Simulation summary

Task: estimate the transition-state theory on r2SCAN+rVV10 result for the reaction O-B(OEt)2* + H2O → O-B(OH)(OEt)* + EtOH (co-reactant's ligand exchange; following O-H* + B(OEt)3 → O-B(OEt)2* + EtOH; the grafted B is bonded to one O of the surface) on low-cristobalite SiO2(101) carrying 4.9 single (Q³) SiOH groups per 100 Å² (1.63 nm² cell) (remark: this method missed its lab check on barriers; the products lie above the transition state).
Answer: log10(k/s⁻¹) from the adsorbed state at 300 °C 6.7 and log10(k/s⁻¹) from the adsorbed state at 400 °C 7.5